DFT results

ωB97X-D3(BJ) gives the insertion reaction Ga(CH3)3 + SiH2 → Ga(SiH2CH3)(CH3)2 in the gas phase a Hirshfeld charge on the Ga in the product of 0.42 e and a Hirshfeld charge on the Si in the product of 0.16 e. ωB97X-D3(BJ) predicts that the gas-phase insertion GaF3 + SiF2 → Ga(SiF3)F2 has a Hirshfeld charge on the Ga in the product of 0.61 e and a Hirshfeld charge on the Si in the product of 0.51 e.